Calculated properties

## amorphous 10:1:1 indium-gallium-zinc oxide, O atom (bonded to 2 In and 1 Zn; 3.17 Å from the defect) at an O vacancy holding two H (charge +2; as one H on metal and a hydroxyl; the missing O was bonded to 3 In; nearest metals In at 1.8 Å, In at 2.3 Å, In at 2.3 Å, In at 3.2 Å and In at 3.6 Å)
DFT-r2SCAN results
remark: not checked against measurements; a learned potential made the glass; without the cell's charged background, about 0.2 eV higher per unit of positive charge; with the core hole its sign may differ
O 1s binding energy shift without final-state effects, relative to the O average in the defect-free film: -0.49 eV
O 1s BE shift (initial state only, same atom, defective minus pristine): 0.01 eV

## gas-phase dissociative electron attachment e⁻ + BMe(NH2)2 → B(NH2)2⁻ + CH3
ωB97M-V//ωB97X-D3(BJ) results
remark: not checked against measurements
reaction threshold energy from thermochemistry at 0 K: 4.49 eV

## ligand dissociation step on Al-terminated gamma-TiAl(110) (Al(CH₃CH(CH₃)O)I2* → AlI₂* + CH₃CH(CH₃)O*)
rev-vdW-DF2 results
remark: this method puts whole depositions too far uphill
ΔrE for separately adsorbed species: 0.34 eV

## a free-standing (111) film of 5 cation layers cut from polar orthorhombic (Pca21) ZrO2, polar axis c, with 4 HF taken up on each face per 46 Å² cell
r2SCAN+rVV10 results
remark: not checked against measurements
mean QTAIM charge of the cations in cation plane 1 from the surface at the positive end of the polarization: 2.71 e
mean QTAIM charge of the cations in cation plane 2 from the surface at the positive end of the polarization: 2.69 e
mean QTAIM charge of the cations in cation plane 3 from the surface at the positive end of the polarization: 2.68 e
mean QTAIM charge of the cations in cation plane 4 from the surface at the positive end of the polarization: 2.68 e
mean QTAIM charge of the cations in cation plane 5 from the surface at the positive end of the polarization: 2.73 e